DFT results

Calculations on a (11-20)-oriented film of scandium indium sulfide (ScInS2) (slab thickness of about 7 Å, indexed in the ordered cell, S atoms nearest the surface replaced with Te) with HSEsol yield an ionization energy of 5.03 eV.
With rVV10+U, we obtain for a (10-10) slab of α-uranyl oxide [P-3m1, trigonal] (9.8-Å-thick slab) an ionization energy of 7.51 eV.
Calculations on a 2D sheet of In4S3Se3 [Pm, monoclinic] (1 ML) with PBEsol+D3 (remark: doubtful) yield an ionization energy of 5.04 eV.
Calculations on a (11-20) slab of Pb4MgS2Se3 [R3m, rhombohedral] (6.2-Å-thick slab) with HISS+SOC (remark: doubtful: the cells may differ in a second way, such as a distortion that only some of them made, so their differences needn't come from the stated change) yield an ionization energy of 5.19 eV.
Calculations on a (001) slab of yttrium bismuth oxide (YBiO4) [P2/c, monoclinic] (5.4-Å-thick slab) with HISS yield an ionization energy of 8.97 eV.
With PBEsol, we obtain for a (100) slab of PbCs2F2Cl2 [I4/mmm, tetragonal] (4.9-Å-thick slab) an ionization energy of 5.60 eV.
With PBEsol, we obtain for the (010) surface of In2ZrF6 [C2/m] (11.6 Å film) an ionization energy of 6.17 eV.
With PBEsol, we obtain for a (100) slab of Al4InPSb4 [I-4, tetragonal] (14.4-Å-thick slab) an ionization energy of 4.95 eV.
Calculations on the (11-20) surface of ScInN2 [P3m1] (7.1 Å film) with HSE06 yield an ionization energy of 5.08 eV.
Calculations on a (001) slab of MoCs2O2S2 [C2/c, monoclinic] (13.1-Å-thick slab) with PBEsol yield an ionization energy of 5.60 eV.
With HSE06, we obtain for a (101) slab of BiAgOSe [P4/nmm, tetragonal] (3.7-Å-thick slab) an ionization energy of 4.84 eV.
Calculations on a (010) slab of indium aluminum selenide (InAlSe2) [P-1, triclinic] (10.1-Å-thick slab) with r2SCAN yield an ionization energy of 5.29 eV.